DFT results

adsorbate-free anatase TiO2(101), reaction Zr(NMe2)4 → Zr(NMe2)3* + NMe2* (dissociative adsorption), 1.16 nm² supercell by r2SCAN+rVV10 (remark: crowded by its periodic images; the saddle covers only a later part of the step; charges from the smooth valence density) => total Bader charge of the atoms that came from the gas, at the transition state 0.42 e